DFT results

Compound; Symmetry; Case; Method; Result
trigonal Pd-In compound Pd2In3; #164; -; DFT (r2SCAN); "shear modulus of elasticity 44 GPa; Young's modulus 115 GPa"
tetragonal AgPN2; #122; temperature: 300; PET-OMAD, anharmonic (SCPH), on a structure that the potential relaxed and DFT didn't; degree of anharmonicity σ at 300 K from SCPH with a machine-learning interatomic potential, neglecting zero-point vibrations 0.16